First-principles data

r2SCAN meta-GGA gives In5Nb11O30 (R3m) a computed band gap of 0.83 eV. r2SCAN+rVV10 predicts that orthorhombic Cs3BiTe3 (Pnma, No. 62) has a cell volume per atom of 52.4 Å³ per atom. r2SCAN meta-GGA predicts that rhombohedral scandium carbodiimide (R-3c, No. 167) (remark: without LO-TO splitting) has a highest Γ-point phonon frequency of 2275 cm-1. r2SCAN+rVV10 gives trigonal Al2PSe (P-3m1, No. 164) a net magnetization of 0.00 μB per atom. r2SCAN meta-GGA gives monoclinic Cs2Cd5SnSe8 (C2/c, No. 15) a cell volume per atom of 32.8 Å³ per atom. DFT (PBEsol) predicts that Ra2Pt2Cu (Immm) has a shear modulus of elasticity of 24 GPa and an elastic modulus of 65 GPa. r2SCAN meta-GGA predicts that rhombohedral Rb3KAu3Br (R-3m, No. 166) (remark: with spin-orbit coupling) has an energy relative to the most stable decomposition products of 71 meV/atom. rev-vdW-DF2 predicts that trigonal Cd3I5Cl (P31m, No. 157) has a formation enthalpy of -0.67 eV atom⁻¹. r2SCAN meta-GGA gives orthorhombic Ta4V5CrGe2 (Amm2, No. 38) a formation enthalpy of -0.27 eV atom⁻¹. r2SCAN meta-GGA predicts that orthorhombic YAcO3 (Pnma, No. 62) has a density ρ of 7.55 g/cc, an energy relative to the most stable decomposition products of -12 meV/atom and an E_coh of 6.98 eV atom⁻¹. r2SCAN+rVV10 predicts that rhombohedral ordered In0.5Al0.5Sb (R3m, No. 160) has a formation enthalpy of -0.20 eV atom⁻¹. anisotropic Eliashberg theory in r2SCAN gives tetragonal CaNiCuP2 (P4/nmm, No. 129) a superconducting transition temperature from anisotropic Eliashberg theory with the r2SCAN functional of 0.1 K. r2SCAN+rVV10 gives orthorhombic Ba2InO (Cmcm, No. 63) a formation enthalpy of -1.62 eV atom⁻¹. r2SCAN meta-GGA predicts that trigonal SnGe5O12 (P-31m, No. 162) has a bulk modulus B_0 of 243 GPa. derived from AMSET without the carriers' screening of phonons (r2SCAN's bands fitted to HSE06's, with spin-orbit coupling), and from the phonons' Boltzmann equation (r2SCAN+rVV10) gives rhombohedral LiHfZrIr2CuSn2 (R3m, No. 160) (temperature: 300) a peak p-type ZT at 600 K with the lattice thermal conductivity scaled from 300 K of 2.74. r2SCAN meta-GGA predicts that monoclinic ordered CdSiAs0.5P1.5 (C2, No. 5) has a cell volume per atom of 21.9 Å³ per atom. r2SCAN meta-GGA predicts that monoclinic ordered Cd0.5Zn0.5P2 (Pc, No. 7) has a density ρ of 3.89 g/cc, an energy relative to the most stable decomposition products of 18 meV/atom and an E_coh of 2.93 eV atom⁻¹. r2SCAN+rVV10 gives cubic La4GeSe3 (Pm-3m, No. 221) a computed band gap of 0.00 eV. r2SCAN meta-GGA predicts that cubic Ta4Os2C (Fd-3m, No. 227) has a formation enthalpy of -0.47 eV atom⁻¹. r2SCAN meta-GGA gives orthorhombic TaSi (Cmcm, No. 63) a net magnetization of 0.00 μB per atom. HSE06 hybrid DFT gives tetragonal TiTaO4 (P-421m, No. 113) a computed smallest valence-to-conduction band separation at the same k-point of 2.09 eV, a density ρ of 7.16 g/cc and an energy relative to the most stable decomposition products of -52 meV/atom. HSE06, on the structure from r2SCAN gives orthorhombic GdCuO3 (Pbcm, No. 57) a HSE06 electronic dielectric constant of 5.37. r2SCAN meta-GGA gives monoclinic LiLa2AuO6 (P21/c, No. 14) a shear modulus of elasticity of 53 GPa and an elastic modulus of 136 GPa. Boltzmann equation in r2SCAN predicts that monoclinic CuTaVO6 (P21/c, No. 14) (temperature: 300) (remark: without scattering by spins) has a directionally averaged lattice contribution to the thermal conductivity at 300 K (DFT, r2SCAN) of 4.35 W/m·K, a smallest eigenvalue of the κ_L tensor at 300 K (r2SCAN-BTE) of 2.96 W/m·K and a lattice thermal conductivity anisotropy ratio κ_max/κ_min at 300 K (BTE, r2SCAN) of 2.17.